{"formula": "NaAg3HfS4", "sg": "P-43m", "case": "neutral Ag monovacancy (V_Ag), 36-atom cell", "xc": "r²SCAN", "average outward displacement of the defect's nearest neighbors [angstrom]": -0.015, "largest host-atom relaxation distance [angstrom]": 0.093}
{"formula": "A15 Ta3Pt", "case": "neutral Pt monovacancy (V_Pt), 32-atom cell", "xc": "r²SCAN", "average outward displacement of the defect's nearest neighbors [angstrom]": -0.053, "largest host-atom relaxation distance [angstrom]": 0.064}
{"formula": "SrAu3Ag2", "sg": "P6/mmm", "case": "neutral Ag-on-Au antisite defect (Ag_Au), 36-atom cell", "xc": "r²SCAN", "average outward displacement of the defect's nearest neighbors [angstrom]": -0.009, "largest host-atom relaxation distance [angstrom]": 0.039}
{"formula": "ordered Hf0.5Ti0.5Se1.5Te0.5", "sg": "Pm", "case": "neutral Se monovacancy (V_Se) (site 1 of 3), 24-atom cell", "xc": "r2SCAN+D3(BJ)", "average outward displacement of the defect's nearest neighbors [angstrom]": 0.359, "largest host-atom relaxation distance [angstrom]": 0.404}
{"formula": "MnFe2PtNi2", "sg": "P4mm", "case": "neutral Fe vacancy (next to 4 Fe, 4 Ni and 4 Pt), 54-atom cell", "xc": "r²SCAN", "remark": "not the ground state", "average outward displacement of the defect's nearest neighbors [angstrom]": -0.028, "largest host-atom relaxation distance [angstrom]": 0.107}
{"formula": "AsNbO4", "sg": "P-1", "case": "neutral Nb-on-As antisite defect (Nb_As), 36-atom cell", "xc": "r2SCAN+D3(BJ)", "average outward displacement of the defect's nearest neighbors [angstrom]": -0.071, "largest host-atom relaxation distance [angstrom]": 1.169}
{"formula": "La2AgAl7", "sg": "P4mm", "case": "neutral Al monovacancy (V_Al) (site 4 of 5), 40-atom cell", "xc": "r²SCAN", "average outward displacement of the defect's nearest neighbors [angstrom]": -0.240, "largest host-atom relaxation distance [angstrom]": 0.291}
{"formula": "SrLaPt2P2", "sg": "P63/mmc", "case": "neutral La-on-Pt antisite defect (La_Pt), 48-atom cell", "xc": "r²SCAN", "average outward displacement of the defect's nearest neighbors [angstrom]": 0.124, "largest host-atom relaxation distance [angstrom]": 0.387}